{"formula": "hydroxylated monoclinic HfO2(-111) surface (2.3 terminal OH/nm², 2.3 bridging OH/nm²)", "case": "surface Hf atom (bonded to 5 O, and to C of the adsorbate; 1.8 Å below the adsorbate-free surface's top heavy atom) beside intact adsorbed CF2, θ = 0.76 nm⁻²", "xc": "r²SCAN ΔSCF on r²SCAN+rVV10 geometries", "remark": "its lab check passed, but had no case like this; its calibration, in a metal, may not carry over; at best metastable, as a reacted form is lower; a bond of the surface opens; less sure for a transition metal in a compound", "Hf 4f7/2 core ionization energy (relative to the vacuum level of the surface with no adsorbate, calibrated using one experimental peak) [eV]": 21.28}
{"formula": "WC (tungsten carbide)", "sg": "P-6m2, no. 187", "case": "interstitial boron (B_i) diffusion, B kicks out C and takes its lattice site en route", "xc": "r²SCAN+rVV10 on rescaled r²SCAN geometries", "remark": "not checked against measurements; a lower path may have been missed", "3D migration energy barrier E_m without zero-point correction [eV]": 5.50, "energy barrier to diffusion in 3D with zero-point vibrational energy from r2SCAN [eV]": 5.48}
{"formula": "one adsorbed Ta atom on an Mg(0001) substrate", "xc": "r²SCAN+rVV10", "remark": "this method missed its lab check on barriers; a lower route may have been missed", "E_a (exchange mechanism, adatom with surface atom) [eV]": 0.588}
{"formula": "bare molybdenum (110) substrate", "case": "loss peak (mostly the antisymmetric deformation of CH3 bonded to three Mo) in the infrared difference spectrum (after less before, reacting groups only, field normal to the surface, 20 cm-1 line width) of the step Me* + H* → CH4 (earlier: CH4 dissociates at a bond to H), supercell cross-section 1.1 nm²", "xc": "r²SCAN+rVV10", "remark": "such values missed their lab check in r2SCAN+rVV10; the product may have lower forms", "harmonic vibrational frequency [1/cm]": 1305}
{"formula": "TiN (titanium nitride)", "sg": "Fm-3m, no. 225", "case": "potassium substitutional on titanium, element-rich limits at μ_i = μ_i(pure element) or where a vacancy formation energy reaches zero, other compounds neglected", "xc": "r²SCAN", "remark": "not checked against measurements", "solution energy of K under Ti-rich conditions, relative to bulk K [eV]": 5.98, "solution energy of K under N-rich conditions, relative to bulk K [eV]": 3.77}
{"formula": "Q³ α-cristobalite SiO2(101) surface (4.9 SiOH nm⁻²)", "case": "band of the Hf-N stretch of NH2 bonded to Hf (mixed with the motion of the slab's own bonds; one mode per cell) at the reacting site after the step O-HfCl3* + NH3 → O-HfCl2(NH2)* + HCl (earlier: HfCl4 binds at O-H and loses Cl as HCl), supercell cross-section 1.6 nm²", "xc": "rev-vdW-DF2", "remark": "not checked against measurements; the product may have lower forms; less sure, as it couples to atoms that were held", "I_IR per cell (E ⊥ surface) [km/mol]": 5.9}
{"formula": "interstitial H diffusion along the (111) twin boundary in MnP-type NiSi", "xc": "GGA-PBEsol", "remark": "not checked against measurements", "segregation energy of the defect from the NiSi lattice interior (negative = trapped at the boundary) [eV]": -0.78}
{"formula": "hexagonal lanthanum oxide", "case": "hydrogen interstitial adjacent to a hafnium substitutional on lanthanum, charge +2, C1 symmetry, local vibrational mode: the 2nd highest of 3 found about its light atoms, a bend or wag of H across its bond to O", "xc": "PBEsol at r²SCAN's lattice", "harmonic frequency [1/cm]": 1093}
{"formula": "heterostructure of SiO2 on 4H-SiC with (1-100) substrate orientation", "case": "O atom (bonded to 1 H at 1.00 Å and 1 Si at 1.61 Å with an angle of 112°; bonded to the added H; 2.0 Å into the amorphous SiO2 from the interface) at interstitial H (charge -1; 1.2 Å into the amorphous SiO2 from the interface) in a stack", "xc": "PBEsol ΔSCF on HSE06 geometries", "remark": "atoms' shifts narrowly missed their lab check; one small model of the interface; its carriers may lie in a trap of the stack's own; the H stays a proton, with its electrons on the stack's own atoms", "ΔE_B(O 1s) referenced to the average line position inside the a-SiO2 layer without the defect [eV]": -2.19, "initial-state contribution to the O 1s core-level shift relative to the mean line position inside defect-free amorphous SiO2 [eV]": -1.66, "total minus initial-state O 1s BE shift, both measured from the mean line inside the amorphous SiO2 with the defect absent [eV]": -0.53}
{"formula": "YAG (YAG)", "sg": "Ia-3d, no. 230", "case": "palladium substitutional on aluminum, site 16a, first shell 6 × O at 1.92 Å on average, μ_i = μ_i(elemental)", "xc": "r²SCAN with HSE06 band edges", "remark": "not checked against measurements", "defect formation enthalpy with the Fermi energy at midgap [eV]": 8.13, "equilibrium charge state for a mid-gap Fermi level [e]": 0.00}
{"formula": "a regular Si-Si bond with added H and NH2 near the interface of nitrided SiO2 on Si(001)", "case": "1.2 Å into the Si from interface 1", "xc": "HISS", "remark": "one site in one model; a lower structure may be missing; not checked against measurements", "passivation reaction energy (negative if exothermic) exchanging atoms with H2 molecules and N2 molecules at a Fermi level at mid-gap of Si [eV]": -1.10, "passivation reaction energy (negative if exothermic) from NH3 (Fermi level at mid-gap of Si) [eV]": 0.12}
{"formula": "CO elimination from gaseous Mn(NH2)(CO)3⁺ yielding Mn(NH2)(CO)2⁺", "xc": "ωB97M-V//ωB97X-D3(BJ)", "remark": "not checked against measurements; unsure, as CCSD(T) disagrees; a ground state's spin is unsure", "dissociation energy D_0 [eV]": 0.56}
{"formula": "clean β-Ga2O3 (010) surface", "case": "ordered monolayer of the carboxylic acid C7H6O2 (R-COOH → RCOO* + H*, R = phenyl, H* on a surface anion), 3-molecule cell, 4.37 molecules/nm²", "xc": "BEEF-vdW on rev-vdW-DF2 geometries", "remark": "not checked against measurements; the uncoated surface has a lower, rebuilt form", "energy of reaction per attached molecule starting from the unfunctionalised substrate and the gas (negative if downhill) [eV]": -2.27}
{"formula": "C (carbon)", "sg": "Fd-3m, no. 227", "case": "carbon interstitial adjacent to a substitutional tin impurity, charge -1, Cs symmetry, local vibrational mode: the 4th highest of 5 found about its light atoms, mostly of atoms other than the defect's C", "xc": "r²SCAN", "remark": "the defect has a further local mode, which wasn't calculated", "fraction of the mode's kinetic energy on one C atom 1.32 Å from the defect C atom": 0.40, "largest single-atom fractional contribution to the kinetic energy of the mode among 3 nearby carbon atoms": 0.26, "fraction of the mode's kinetic energy on a nearby C atom (2nd largest contribution among 3 such atoms)": 0.14, "fraction of the mode's kinetic energy on one C atom 1.39 Å from the defect C atom": 0.07, "mode kinetic energy fraction on the 3rd-largest contributor of 3 nearby C atoms": 0.05}
{"formula": "CuAl2 (copper dialuminide)", "sg": "I4/mcm, no. 140", "case": "Sb in solid solution, element-rich limits at μ_i = μ_i(pure element) or where a vacancy formation energy reaches zero, other compounds neglected", "xc": "optB86b-vdW on r²SCAN geometries", "remark": "the same calculation in r2SCAN missed its lab check; this route is in doubt", "equilibrium E_a for Al-vacancy-assisted diffusion from the ground-state site, Cu-rich [eV]": 1.57, "Al-rich equilibrium activation enthalpy of diffusion via V_Al, with its most stable site as the zero of energy [eV]": 1.81}
{"formula": "gaseous ReI4", "case": "name: rhenium tetraiodide", "xc": "G0W0@ωB97X-D3(BJ)//ωB97X-D3(BJ)", "remark": "not checked against measurements", "IE of occupied level 1, numbered from the top with degenerate levels merged [eV]": 7.8, "IE of occupied level 2, numbered from the top with degenerate levels merged [eV]": 8.3, "IE of occupied level 3, numbered from the top with degenerate levels merged [eV]": 8.7, "IE of occupied level 4, numbered from the top with degenerate levels merged [eV]": 9.3, "IE of occupied level 5, numbered from the top with degenerate levels merged [eV]": 9.6, "IE of occupied level 6, numbered from the top with degenerate levels merged [eV]": 9.8}